r2SCAN+rVV10 predicts that CaHF in Pnma has an energy above competing phases of 35 meV/atom.
r²SCAN predicts that V4WO13 in Pm has an energy above competing phases of 28 meV/atom.
r²SCAN gives LiRhS2 in P-3m1 an energy above competing phases of -13 meV/atom.
r²SCAN predicts that Ca4MgSi2N6 in C2/m has an energy above competing phases of -6 meV/atom.